Q: What does HISS give for the (11-20) surface of SrHOCl (P63mc) (6.2 Å film) (remark: doubtful: it includes the strain energy of another functional's geometry)?
A: The surface energy σ is 0.46 J m⁻².

Q: What does PET-OMat-S (machine-learned potential) give for the (100) surface of Ir4Pt5 (I4/mmm) (16.5 Å film)?
A: The surface energy σ is 2.09 J m⁻².

Q: What does PBEsol give for Ta4MoVC6 (C2/m)?
A: The density of states within about 0.4 eV of the Fermi energy is 0.426 states/eV per atom.

Q: What does r²SCAN give for tetragonal InAl3P4 (#115)?
A: The lattice constant a is 3.944 Å and the unit-cell parameter c is 11.18 Å.

Q: What does PBEsol give for LaIr2B2N (I4/mmm)?
A: The density of states within about 0.4 eV of the Fermi energy is 0.201 states/eV per atom.

Q: What does PBEsol give for orthorhombic RbScGaF7 (#38)?
A: The formation energy from the elements is -3.20 eV per atom.

Q: What does PBEsol give for neutral calcium on the magnesium site in rhombohedral CaMg3Bi3 (#148) (28-site supercell)?
A: The density of states within about 0.4 eV of the Fermi energy is 0.508 states/eV per atom.

Task: estimate the PET-MAD-S 1.6 (machine-learned potential) result for Sr substituting for Ca in CaIrB (C2/m) (1 in 12) (remark: doubtful).
Answer: ΔE_sub 0.19 eV

Q: What does r²SCAN+rVV10 give for the (100) surface of VP (I41md) (14.1 Å film)?
A: The theoretical E_gap is 0.00 eV.

Q: What does HSE06 give for orthorhombic Sc2MnRh3(010) (#65) (d_slab = 6.6 Å)?
A: The total magnetic moment per atom is 0.80 Bohr magnetons per atom.

Q: What does HSE06 give for hexagonal Ti3ZnN(10-10) (#194) (d_slab = 14.7 Å)?
A: The theoretical E_gap is 0.00 eV.

Task: estimate the vdW-DF3-opt1 result for rhombohedral Ca2Pd3Zn (#166).
Answer: density of states within about 0.4 eV of the Fermi energy 0.345 states/eV per atom

Task: estimate the HSE06 result for tetragonal Mn3Si4(001) (#139) (d_slab = 9.2 Å).
Answer: total magnetic moment per atom 0.22 Bohr magnetons per atom

Q: What does PBEsol give for palladium substituting for nickel (next to 6 Pt and 3 Y) in trigonal YPtNi (#157) (1 out of 9)?
A: The density of states within about 0.4 eV of the Fermi energy is 0.680 states/eV per atom.

Q: What does MACE-MPA-0 (machine-learned potential) give for monoclinic Y6C2PS3 (#12)?
A: The formation energy from the elements is -1.52 eV per atom.

Task: estimate the r²SCAN result for neutral zinc on the titanium site (next to 4 Ga and 8 Ti) in tetragonal Ti6ZnGa (#123) (32-site supercell).
Answer: density of states within about 0.4 eV of the Fermi energy 1.075 states/eV per atom